Calculated properties

With PBEsol, we obtain for HfIrCuIn (space group F-43m) an E_form of -0.41 eV atom⁻¹. Calculations on ScSbSe3 (space group P21/m) with WC yield an average volume per atom of 26.4 Å³/atom. Calculations on Cu3N (space group Pm-3m) (+1.5% biaxial strain in the (001) plane) with PBEsol+D3(BJ) yield a wavenumber of the lowest-lying optical phonon at the Brillouin zone centre (negative if imaginary) of -27.45 cm-1. Calculations on CaAg3Ge (space group P4mm) with HSE06 yield an average volume per atom of 21.7 Å³/atom. With PET-OMat-S (machine-learned potential), we obtain for zinc silicate-II an average κ_L at 300 K of 9.438 W/m·K, an in-plane (⊥ c) lattice thermal conductivity at 300 K of 9.309 W/m·K, a c-axis κ_lat at 300 K of 9.696 W/m·K and an isotropic average of the lattice thermal conductivity tensor at 300 K in the absence of isotopic disorder of 9.672 W/m·K. With LDA, we obtain for CsCl-type PdAl (-1.2% biaxial strain in the (001) plane) (remark: doubtful: the k-mesh, or the interpolation on it, may be too coarse; without LO-TO splitting) a maximum zone-center phonon frequency (no LO-TO splitting) of 249 cm-1. With HSE06, we obtain for ordered Mg0.5Hg0.5O (space group R-3m) (+1% uniaxial strain along [1-100]) a computed smallest direct gap of 3.685 eV, a strain energy of 0.432 meV per atom and a uniaxial stress (tension positive) of 1.274 GPa. Calculations on NaBa2AgBr6 (space group R3) (at 1 GPa) with AM05 yield a computed E_gap of 3.06 eV. Calculations on Si4CGe3 (space group P-4m2) with PET-OMat-S (machine-learned potential) (remark: without LO-TO splitting) yield a maximum zone-center phonon frequency (no LO-TO splitting) of 555 cm-1. With HSE06+D3(BJ), we obtain for Bi3InS6 (space group R3m) a computed E_gap of 1.27 eV. With LDA, we obtain for Nb2SnS3Se3 (space group P3m1) (remark: doubtful: it includes the strain energy of another functional's geometry) an E_form of -0.78 eV atom⁻¹. With BLYP, we obtain for HgPbF6 (space group R-3) a relative permittivity ε_r (electronic contribution, averaged over directions) of 3.059 and a n_∞ (orientational average) of 1.749. With PET-OMAD-S (machine-learned potential), we obtain for ordered AlAs0.4Sb0.6 (space group I-4m2) (remark: without LO-TO splitting) a maximum zone-center phonon frequency (no LO-TO splitting) of 348 cm-1. With PBEsol+D3, we obtain for GaAl2P2As (space group I-4m2) (+4.5% uniaxial strain along [110]) a computed E_gap of 1.21 eV. Calculations on cubic dicalcium stannide with HSE06 yield a computed smallest direct gap of 1.219 eV. Experiment gives Ca2Sn (Pnma) a band gap of 0.9 eV (298 K, from conductivity slope or optical absorption edge, not stated which). Calculations on MgS2 (space group Pa-3) with PET-OMAD-S (machine-learned potential) yield an average volume per atom of 18.6 Å³/atom. With MACE-MPA-0 (machine-learned potential), we obtain for Mn3Ga (space group Fm-3m) (remark: not the ground state) a wavenumber of the lowest-lying optical phonon at the Brillouin zone centre (negative if imaginary) of 142.9 cm-1. Calculations on CrNi2PtN (space group P4/mmm) with HSE06 yield a net magnetic moment μ of 0.98 μ_B/atom. With TM, we obtain for Co2PdNi3As3 (space group Amm2) an average volume per atom of 12.2 Å³/atom. Calculations on GeSe2 (space group I-42d) (+1.5% biaxial strain in the (110) plane) with rVV10 (remark: doubtful: it relaxed to a cell whose proportions differ from the given one's by over 8%) yield a strain energy of 1.704 meV per atom and a direction-averaged in-plane stress σ_ip (positive for tension) of 0.671 GPa. Calculations on ordered Mg0.5Zn0.5SnSb2 (space group I-4) (at 4.5 GPa) with PBEsol yield an average volume per atom of 30.0 Å³/atom. With WC, we obtain for CaAg2GaS4 (space group I-42m) (remark: doubtful: it includes the strain energy of another functional's geometry) an E_form of -0.77 eV atom⁻¹. With MACE-MPA-0 (machine-learned potential), we obtain for Cr3Co4Zn (space group R-3m) a wavenumber of the lowest-lying optical phonon at the Brillouin zone centre (negative if imaginary) of 103.2 cm-1. Calculations on Sr3Ga3Ge2SbO14 (space group P321) (+3% biaxial strain in the (0001) plane) with r2SCAN yield an average volume per atom of 14.1 Å³/atom.